First-principles data

PdBa2O2Cl2 [#139] by HSE => formation enthalpy -2.12 eV/atom
SrLuCuSe3 [Cmcm] by HSE => formation enthalpy -1.73 eV/atom
SnAu2HgSe4 [#82] by r2SCAN+rVV10 => formation enthalpy -0.20 eV/atom
AgCs3Si5 [#44] by r²SCAN => formation enthalpy -0.01 eV/atom
CuNb5P3 [#38] by r²SCAN => formation enthalpy -0.72 eV/atom
LiV2F6 [R3] by r²SCAN => formation enthalpy -3.19 eV/atom
LuO2H2Cl [#11] by GGA-PBE => formation enthalpy -2.05 eV/atom
orthorhombic CsPbBr3 [Pnma] by GGA-PBE => formation enthalpy -1.33 eV/atom
Sc3TiB4O12 [#155] by GGA-PBE => formation enthalpy -2.82 eV/atom
O'3-NiNaO2 [#12] by r2SCAN+U => formation enthalpy -1.34 eV/atom
AlKS2 [#122] by GGA-PBE => formation enthalpy -1.28 eV/atom
VNiSb2 [Pmma] by r²SCAN => formation enthalpy -0.22 eV/atom
Sr3Li3SbP2 [#189] by GGA-PBE => formation enthalpy -0.97 eV/atom
PbSnB2O6 [#148] by r²SCAN => formation enthalpy -2.15 eV/atom
Ca4OCl6 [R3] by GGA-PBE => formation enthalpy -2.50 eV/atom
IrTaGe [#62] by GGA-PBE => formation enthalpy -0.44 eV/atom
AlCu [#221] by r²SCAN => formation enthalpy -0.17 eV/atom [experiment: AlCu (C2/m): formation enthalpy = -9.8 kcal/mol, or -0.212 eV/atom (298 K)]
BiLaBa2O6 [#148] by HSE06+D3 => formation enthalpy -2.53 eV/atom
SnIrYb [#189] by r²SCAN => formation enthalpy -0.76 eV/atom
ZrMg2Sc3Si4 [#38] by r²SCAN => formation enthalpy -0.71 eV/atom
Sc2Ca2CAs2 [#139] by r2SCAN+rVV10 => formation enthalpy -1.25 eV/atom
Cs4Rb3Ni2F11 [I4/mmm] by r²SCAN => formation enthalpy -2.74 eV/atom
NbScO3 [#44] by r²SCAN => formation enthalpy -3.17 eV/atom
Li3In [P21/m] by GGA-PBE => formation enthalpy -0.24 eV/atom